Computed values

We ran DFT (r2SCAN) on Cs4AgHgO4 [Cmmm, No. 65] and found that its net spin moment is 0.10 μB/atom.
We ran DFT (r2SCAN) on Sr3Rh(CN)3 [P63/m] and found that its net spin moment is 0.00 μB/atom.
When MnFe5N2 [C2, No. 5] is calculated with DFT (r2SCAN), the net spin moment is 1.22 μB/atom.
When Sm2MnO4 [I4/mmm, No. 139] is calculated with r2SCAN+U (remark: 4f moments left out), the net spin moment is 0.00 μB/atom.
When LaPtPb [P6_3/mmc, No. 194] is calculated with DFT (r2SCAN), the net spin moment is 0.00 μB/atom.
When HfMn5Rh6 [C2/m] is calculated with DFT (r2SCAN), the net spin moment is 1.85 μB/atom.
When Nd2Th2Si3S [P4/mmm, No. 123] is calculated with r2SCAN+rVV10 (remark: 4f moments left out), the net spin moment is 0.00 μB/atom.
When WO2 [P2_1, No. 4] is calculated with DFT (r2SCAN), the net spin moment is 0.00 μB/atom.
When K3Na2Mg3H12 [R-3m, No. 166] is calculated with DFT (r2SCAN), the net spin moment is 0.00 μB/atom.
When Sr2NbMoO6 [P2_1/c, No. 14] is calculated with DFT (r2SCAN), the net spin moment is 0.00 μB/atom.
When ThCoGe [P4/nmm, No. 129] is calculated with DFT (r2SCAN), the net spin moment is 0.42 μB/atom.
We ran DFT (r2SCAN) on Ti2Ta2AlC3 [P63/mmc] and found that its net spin moment is 0.00 μB/atom.